Simulation summary

At the rSCAN level, face-centered cubic Rh shows an electronic density of states near the Fermi level (within about 0.2 eV) of 1.261 states/eV per atom and an average band velocity magnitude at EF of 6.315 10⁵ m/s.
According to DFT-HSE06, rhombohedral Bi2 O6 Pb1 Zr1 [R3] (R3 site ordering, fraction of unlike pairs = 20%) has a theoretical E_gap of 2.79 eV.
At the DFT-PBE level, rhombohedral Al1 In1 O6 Zn3 [R3m] (+2% biaxial strain parallel to (0001), zero out-of-plane strain) shows a ΔE vs. the undeformed cell of 9.063 meV per atom and an average in-plane normal stress (+ tensile, − compressive) of 6.011 GPa.
At the DFT (LDA) level, LiCNS [P63mc] shows a theoretical E_gap of 3.94 eV.
According to DFT-PBEsol, TiMnSi2 [P21] (-0.5% uniaxial strain along [001]) has a longest Mn bond length in the first coordination shell of 2.261 Å and a mean transverse normal strain of 0.155 %.
According to DFT-PBEsol, monoclinic Cu1 F4 Na2 [P2_1/c] ((100) biaxial strain, ε = +1.5%) has a longest F bond length in the first coordination shell of 1.924 Å and a lattice strain perpendicular to the (100) planes of -1.229 %.
According to DFT-PBEsol, orthorhombic Cu2 Li1 Na1 Se2 [Immm] ((001) biaxial strain, ε = +2%) has a ΔE vs. the undeformed cell of 1.881 meV per atom and an average in-plane normal stress (+ tensile, − compressive) of 0.593 GPa.
According to HSEsol, matlockite-type BaFI [P4/nmm] (uniaxially strained by -1.5% along [110]) has a theoretical min. direct gap of 5.022 eV.
At the PBE+D3(BJ) level, orthorhombic As3 Ga1 In2 [Imm2] ((001) biaxial strain, ε = -1%) shows a ΔE vs. the undeformed cell of 1.402 meV per atom and an average in-plane normal stress (+ tensile, − compressive) of -0.836 GPa.
At the DFT (LDA) level, orthorhombic Hf1 O8 W3 [Immm] shows an electronic density of states near the Fermi level (within about 0.4 eV) of 0.373 states/eV per atom.
At the DFT-PBE level, tetragonal Ba1 O3 Ti1 [P4mm] (cell parameters taken from PbTiO3) (remark: doubtful) shows a mean bond length between the Ba site and its 4 nearest neighbours of 2.726 Å.
At the SCAN level, cubic As1 Ga4 N3 [P-43m] shows a volume per atom of 13.8 Å³ per atom.
At the PET-MAD-S 1.6 (machine-learned potential) level, tetragonal B1 Cd2 La1 Ru2 [P4/mmm] (remark: without LO-TO splitting) shows a highest-frequency Γ mode without LO–TO splitting of 419 cm⁻¹.
At the DFT-r2SCAN level, hexagonal Pb1 V3 [P6_3/mmc] ((0001) biaxial strain, ε = -1%) shows a unit-cell edge length a of 5.673 Å, a c lattice constant of 4.560 Å, a density of 9.408 g cm⁻³, a nearest-neighbor distance averaged over all atoms of 2.579 Å, a minimum distance from V to its nearest neighbors of 2.491 Å and a longest V bond length in the first coordination shell of 3.182 Å.
At the DFT-PBEsol level, trigonal As2 Ga3 Sb1 [P3m1] (remark: doubtful: the k-mesh, or the interpolation on it, may be too coarse) shows a Hill shear modulus of 31.87 GPa, an aggregate Young's modulus Y (VRH) of 81.55 GPa, an elastic stiffness coefficient c11 of 104.5 GPa, an elastic stiffness coefficient c12 of 48.43 GPa, an isotropic Poisson ratio (VRH) of 0.279 and an empirically estimated Vickers hardness of 4.813 GPa.
According to DFT-PBE, hexagonal Cl1 N1 Na4 [P-6m2] (remark: without LO-TO splitting) has a highest-frequency Γ mode without LO–TO splitting of 309 cm⁻¹.